MoP2 (space group C2/m) by DFT (r2SCAN) => mean distance from the Mo site to its 8 nearest neighbours 2.526 Å